{"compound": "β-silicon carbide", "system": "interstitial Mo atom (Moᵢ), in the lowest form on its migration path", "method": "DFT-r2SCAN", "remark": "not checked against measurements", "lowest of the three principal elastic dipole components, charge +1, Fermi level pinned to the VBM (positive = lattice dilation) [eV]": 22.1, "P2 (principal elastic dipole components ordered P1 ≤ P2 ≤ P3, positive = expansive), q = +1, EF = E_VBM [eV]": 24.4, "P1 in the +1 charge state for EF = Ev (elastic dipole principal values ordered P1 ≥ P2 ≥ P3, positive for dilatation of the crystal) [eV]": 32.1}
{"compound": "α-quartz silicon dioxide", "system": "Ge–F defect pair (GeSi–FO), in its lowest form at each charge", "method": "DFT-HSE06", "remark": "the supercell may bias an open shell's anisotropy; not checked against measurements", "minimum principal component of the elastic dipole tensor for q = 0 (positive = expansive) [eV]": 2.3, "P2 (q = 0), elastic dipole tensor eigenvalue with P1 ≤ P2 ≤ P3 (positive for expansion) [eV]": 4.1, "maximum eigenvalue of the elastic dipole tensor Pij for q = 0 (positive = expansive) [eV]": 7.0}
{"compound": "monoclinic HfO2", "space_group": "P21/c", "system": "Lu on Hf's site next to Nb on Hf's site, in its lowest form at each charge", "method": "DFT-HSE06", "remark": "not checked against measurements", "minimum principal component of the elastic dipole tensor for q = 0 (positive = expansive) [eV]": -0.5, "P2 (q = 0), elastic dipole tensor eigenvalue with P1 ≤ P2 ≤ P3 (positive for expansion) [eV]": 1.8, "maximum eigenvalue of the elastic dipole tensor Pij for q = 0 (positive = expansive) [eV]": 3.8}
{"compound": "theta-aluminum oxide", "system": "N–Hf defect pair (NO–HfAl), in its lowest form at each charge", "method": "DFT-HSE06", "remark": "not checked against measurements", "lowest of the three principal elastic dipole components, charge -2, Fermi level pinned to the VBM (positive = lattice dilation) [eV]": 17.1, "P2 (principal elastic dipole components ordered P1 ≤ P2 ≤ P3, positive = expansive), q = -2, EF = E_VBM [eV]": 20.9, "P1 in the -2 charge state for EF = Ev (elastic dipole principal values ordered P1 ≥ P2 ≥ P3, positive for dilatation of the crystal) [eV]": 23.3}